First-principles data

Calculations on La4Pd3PtGe4N4 in I-42m with GGA-PBEsol yield a formation energy of -1.02 eV atom⁻¹.
With SOGGA, we obtain for CaRu2S4O2 in C2 (remark: doubtful: it includes the strain energy of another functional's geometry) a formation energy of -0.80 eV atom⁻¹.
With optB88-vdW, we obtain for PtTa2Se6 in C2/m (remark: doubtful: it includes the strain energy of another functional's geometry) a formation energy of -0.68 eV atom⁻¹.
Calculations on Ti2Ga3 in P4/m, tetragonal with GGA-PBEsol yield a formation energy of -0.52 eV atom⁻¹.
With r2SCAN meta-GGA, we obtain for Ca3Ni4Si4N3 in I4/mmm, tetragonal a formation energy of -0.94 eV atom⁻¹.
With r²SCAN+SOC, we obtain for Ta3V2Mo3 in Immm, orthorhombic (remark: doubtful: it includes the strain energy of another functional's geometry) a formation energy of -0.14 eV atom⁻¹.
Calculations on HfZrPd12In2 in I4/mmm, tetragonal with r2SCAN meta-GGA yield a formation energy of -0.72 eV atom⁻¹.
With GGA-PBEsol, we obtain for K2Na2PdPtAs4 in C2/m, monoclinic a formation energy of -0.46 eV atom⁻¹.
With GGA-PBEsol, we obtain for BaZn2AlGa4 in Immm a formation energy of -0.24 eV atom⁻¹.
Calculations on W2Pd12InGa in I4/mmm, tetragonal with GGA-PBEsol yield a formation energy of -0.28 eV atom⁻¹.
With r2SCAN meta-GGA, we obtain for Ba2CuZn in R3m, rhombohedral a formation energy of -0.12 eV atom⁻¹.
Calculations on Ca4PtAu in P4/mmm, tetragonal with GGA-PBEsol yield a formation energy of -0.62 eV atom⁻¹.